Computed values

We ran DFT (PBEsol) on perovskite Ti3AlN (wavelength: 633, thickness: 10) and found that its b* component in CIE L*a*b* color space is 2, its chroma C* is 3, its solar absorption efficiency of a flat surface is 47 %, its visible light transmittance of a film 10 nm thick is 16 %, its spectral width of the hyperbolic region is 0.00 eV and its reflectivity difference ΔR between polarisations at λ = 633 nm is 0 points.

When HfBe2 (P6/mmm, No. 191) (wavelength: 555, thickness: 200) is calculated with DFT (PBEsol), the b* component in CIE L*a*b* color space is 16, the chroma C* is 17, the solar absorption efficiency of a flat surface is 42 %, the visible light transmittance of a film 200 nm thick is 0.00 %, the spectral width of the hyperbolic region is 0.00 eV and the reflectivity difference ΔR between polarisations at λ = 555 nm is 12 points.

We ran r2SCAN meta-GGA on MnNiAl2 (P4/mmm, No. 123) (wavelength: 633, thickness: 10) and found that its b* component in CIE L*a*b* color space is -1, its chroma C* is 2, its solar absorption efficiency of a flat surface is 42 %, its visible light transmittance of a film 10 nm thick is 34 %, its spectral width of the hyperbolic region is 0.00 eV and its reflectivity difference ΔR between polarisations at λ = 633 nm is 4 points.

When Ti5Mo3 (C2/m, No. 12) (wavelength: 633, thickness: 10) is calculated with r2SCAN+rVV10, the b* component in CIE L*a*b* color space is 2, the chroma C* is 3, the solar absorption efficiency of a flat surface is 35 %, the visible light transmittance of a film 10 nm thick is 23 %, the spectral width of the hyperbolic region is 0.00 eV and the reflectivity difference ΔR between polarisations at λ = 633 nm is 7 points.

When Ag3Al4 (R-3m, No. 166) (wavelength: 1064, thickness: 10) is calculated with r2SCAN meta-GGA, the b* component in CIE L*a*b* color space is -1, the chroma C* is 1, the solar absorption efficiency of a flat surface is 22 %, the visible light transmittance of a film 10 nm thick is 13 %, the spectral width of the hyperbolic region is 0.00 eV and the reflectivity difference ΔR between polarisations at λ = 1064 nm is 30 points.

We ran r2SCAN+rVV10 on In4S (I4/m, No. 87) (wavelength: 193, thickness: 10) and found that its b* component in CIE L*a*b* color space is -1, its chroma C* is 1, its solar absorption efficiency of a flat surface is 29 %, its visible light transmittance of a film 10 nm thick is 14 %, its spectral width of the hyperbolic region is 0.00 eV and its reflectivity difference ΔR between polarisations at λ = 193 nm is 7 points.

We ran r2SCAN meta-GGA on V3Te (Pm-3n, No. 223) (wavelength: 790, thickness: 10) and found that its b* component in CIE L*a*b* color space is 0.0, its chroma C* is 1, its solar absorption efficiency of a flat surface is 37 %, its visible light transmittance of a film 10 nm thick is 12 %, its spectral width of the hyperbolic region is 0.00 eV and its reflectivity difference ΔR between polarisations at λ = 790 nm is 0 points.

When ZrNi2Be3 (P6/mmm, No. 191) (wavelength: 539, thickness: 10) is calculated with r2SCAN+rVV10, the b* component in CIE L*a*b* color space is 6, the chroma C* is 6, the solar absorption efficiency of a flat surface is 36 %, the visible light transmittance of a film 10 nm thick is 30 %, the spectral width of the hyperbolic region is 0.00 eV and the reflectivity difference ΔR between polarisations at λ = 539 nm is 8 points.